DFT results

crystal  space group  system  theory  remark  result  expt.
NaBaCePO6  F-43m  -  MACE-MPA-0 (machine-learned potential)  without LO-TO splitting  maximum zone-center phonon frequency (no LO-TO splitting) 672 cm⁻¹  -
VTe2  -  sheet  GGA-PBEsol  -  near-E_F spin polarization -23.60 %  -
SnGeSb4Te8  -  freestanding sheet  LDA  -  ionization potential (IP) 4.9 eV  -
ZrMoO6  Pmm2  -  GGA-PBEsol  -  ΔE_f -1.9 eV/atom  -
B7N6As  I-4m2  -  SevenNet-l3i5 (machine-learned potential)  doubtful: it relaxed to a cell whose proportions differ from the given one's by over 8%  V/N 7 Å^3/atom  -
Cu7Zn  P2/m  [100] axis strained uniaxially by -1%  GGA-PBEsol  -  V/N 12 Å^3/atom  -
PdPtTe2  R3m  -  GGA-PBEsol  -  density of states within about 0.2 eV of the Fermi energy 0.518 states/eV per atom; average Fermi velocity 7.464 10⁵ m/s  -
Co3PdSi4  R3  [0001] axis strained uniaxially by +1%  SevenNet-l3i5 (machine-learned potential)  -  V/N 12 Å^3/atom  -
Tl2Ga2S3Se  Pm  -  HSE06@PBE  -  theoretical energy band gap 1.7 eV  -
copper aluminum ditelluride  P3m1  +0.5% (0001) biaxial strain  GGA-PBEsol  -  unit-cell parameter a 4.257 Å; unit-cell parameter c 6.944 Å; mass density 5.267 g/cm^3; average nearest-neighbour interatomic distance 2.556 Å; minimum first-shell distance around Te 2.526 Å; d_max from Te to its first coordination shell 2.731 Å  unstrained CuAlTe2 (chalcopyrite, I-42d): density 5.5 g/cm³
Fe4CoPt5  P4/mmm  -1.5% uniaxial strain along [100]  PET-OMat-S (machine-learned potential)  -  V/N 13 Å^3/atom  -
TiVI6  P-31m  +1% uniaxial strain along [0001], other dimensions held  GGA-PBE  -  density of states within about 0.2 eV of the Fermi energy 0.558 states/eV per atom; near-E_F spin polarization 53.38 %; maximum atom-resolved spin moment 2.078 μ_B  -